Calculated properties

* orthorhombic ReTbB4 (space group #55): r2SCAN mean atoms-in-molecules (AIM) charge on Tb 1.66 e, mean atoms-in-molecules (AIM) charge on Re 0.35 e, mean atoms-in-molecules (AIM) charge on B -0.50 e
* cubic Cr2GaTe4 (space group #227): r2SCAN+rVV10 mean atoms-in-molecules (AIM) charge on Ga 0.62 e, mean atoms-in-molecules (AIM) charge on Cr 1.00 e, mean atoms-in-molecules (AIM) charge on Te -0.65 e
* LiPb2BiTe4 (space group P2/m): r2SCAN+rVV10 mean atoms-in-molecules (AIM) charge on Li 0.90 e, mean atoms-in-molecules (AIM) charge on Pb 0.76 e, mean atoms-in-molecules (AIM) charge on Bi 0.82 e, mean atoms-in-molecules (AIM) charge on Te -0.81 e
* monoclinic Al8Pd2La (space group #12): r2SCAN mean atoms-in-molecules (AIM) charge on La 1.30 e, mean atoms-in-molecules (AIM) charge on Pd -3.33 e, mean atoms-in-molecules (AIM) charge on Al 0.67 e
* CaNb3O6 (space group Immm): r2SCAN mean atoms-in-molecules (AIM) charge on Ca 1.60 e, mean atoms-in-molecules (AIM) charge on Nb 2.06 e, mean atoms-in-molecules (AIM) charge on O -1.29 e
* Sr2AgRhO5 (space group Cmcm): r2SCAN mean atoms-in-molecules (AIM) charge on Ag 0.76 e, mean atoms-in-molecules (AIM) charge on Sr 1.59 e, mean atoms-in-molecules (AIM) charge on Rh 1.57 e, mean atoms-in-molecules (AIM) charge on O -1.10 e
* orthorhombic Ga5Sc6Sb (space group #65): r2SCAN mean atoms-in-molecules (AIM) charge on Sc 1.29 e, mean atoms-in-molecules (AIM) charge on Ga -1.26 e, mean atoms-in-molecules (AIM) charge on Sb -1.49 e
* triclinic SnPd6Ti3 (space group #2): r2SCAN mean atoms-in-molecules (AIM) charge on Ti 1.38 e, mean atoms-in-molecules (AIM) charge on Pd -0.76 e, mean atoms-in-molecules (AIM) charge on Sn 0.41 e
* tetragonal Rb2FrSiF7 (space group #127): r2SCAN mean atoms-in-molecules (AIM) charge on Fr 0.95 e, mean atoms-in-molecules (AIM) charge on Rb 0.92 e, mean atoms-in-molecules (AIM) charge on Si 3.41 e, mean atoms-in-molecules (AIM) charge on F -0.88 e
* orthorhombic AuCs6H4 (space group #63): r2SCAN+rVV10 mean atoms-in-molecules (AIM) charge on Cs 0.69 e, mean atoms-in-molecules (AIM) charge on Au -1.07 e, mean atoms-in-molecules (AIM) charge on H -0.76 e
* hexagonal Ti4GeC2As (space group #187): r2SCAN mean atoms-in-molecules (AIM) charge on Ti 1.57 e, mean atoms-in-molecules (AIM) charge on Ge -1.03 e, mean atoms-in-molecules (AIM) charge on C -2.03 e, mean atoms-in-molecules (AIM) charge on As -1.17 e
* monoclinic CoGd2Si2 (space group #12): r2SCAN mean atoms-in-molecules (AIM) charge on Gd 1.35 e, mean atoms-in-molecules (AIM) charge on Co -0.56 e, mean atoms-in-molecules (AIM) charge on Si -1.07 e
* tetragonal RhNi2ScB (space group #123): r2SCAN mean atoms-in-molecules (AIM) charge on Sc 1.67 e, mean atoms-in-molecules (AIM) charge on Ni -0.28 e, mean atoms-in-molecules (AIM) charge on Rh -0.81 e, mean atoms-in-molecules (AIM) charge on B -0.30 e
* monoclinic Mn2LiNa3O6 (space group #12): r2SCAN+U mean atoms-in-molecules (AIM) charge on Na 0.86 e, mean atoms-in-molecules (AIM) charge on Li 0.90 e, mean atoms-in-molecules (AIM) charge on Mn 1.98 e, mean atoms-in-molecules (AIM) charge on O -1.24 e
* Sr2YZn4Si4 (space group Immm): r2SCAN mean atoms-in-molecules (AIM) charge on Sr 1.35 e, mean atoms-in-molecules (AIM) charge on Y 1.66 e, mean atoms-in-molecules (AIM) charge on Zn -0.18 e, mean atoms-in-molecules (AIM) charge on Si -0.91 e
* Sc2V4Fe3C3 (space group C2/c): r2SCAN mean atoms-in-molecules (AIM) charge on Sc 1.61 e, mean atoms-in-molecules (AIM) charge on V 1.14 e, mean atoms-in-molecules (AIM) charge on Fe -0.81 e, mean atoms-in-molecules (AIM) charge on C -1.79 e
* tetragonal Pd9HfMg2 (space group #123): r2SCAN mean atoms-in-molecules (AIM) charge on Mg 1.61 e, mean atoms-in-molecules (AIM) charge on Hf 1.86 e, mean atoms-in-molecules (AIM) charge on Pd -0.57 e
* Th6PdSb2 (space group P-62m): r2SCAN+rVV10 mean atoms-in-molecules (AIM) charge on Th 0.83 e, mean atoms-in-molecules (AIM) charge on Pd -1.81 e, mean atoms-in-molecules (AIM) charge on Sb -1.60 e
* tetragonal Pd2Ba5Sb (space group #140): r2SCAN mean atoms-in-molecules (AIM) charge on Ba 1.02 e, mean atoms-in-molecules (AIM) charge on Pd -1.54 e, mean atoms-in-molecules (AIM) charge on Sb -1.96 e
* orthorhombic Ir2TaScSb2 (space group #31): r2SCAN mean atoms-in-molecules (AIM) charge on Sc 1.61 e, mean atoms-in-molecules (AIM) charge on Ta 1.55 e, mean atoms-in-molecules (AIM) charge on Ir -1.65 e, mean atoms-in-molecules (AIM) charge on Sb 0.07 e
* tetragonal GaCu2SrS4 (space group #121): r2SCAN mean atoms-in-molecules (AIM) charge on Sr 1.55 e, mean atoms-in-molecules (AIM) charge on Cu 0.61 e, mean atoms-in-molecules (AIM) charge on Ga 1.31 e, mean atoms-in-molecules (AIM) charge on S -1.02 e
* NaLaRhH5 (space group P4/nmm): r2SCAN mean atoms-in-molecules (AIM) charge on Na 0.87 e, mean atoms-in-molecules (AIM) charge on La 1.65 e, mean atoms-in-molecules (AIM) charge on Rh -0.44 e, mean atoms-in-molecules (AIM) charge on H -0.42 e
* monoclinic MoCu3Cl9 (space group #9): r2SCAN+rVV10 mean atoms-in-molecules (AIM) charge on Cu 0.86 e, mean atoms-in-molecules (AIM) charge on Mo 1.97 e, mean atoms-in-molecules (AIM) charge on Cl -0.51 e
* triclinic Ni2CoV3P6O24 (space group #1): r2SCAN+U mean atoms-in-molecules (AIM) charge on Ni 1.47 e, mean atoms-in-molecules (AIM) charge on Co 1.53 e, mean atoms-in-molecules (AIM) charge on V 2.31 e, mean atoms-in-molecules (AIM) charge on P 3.90 e, mean atoms-in-molecules (AIM) charge on O -1.45 e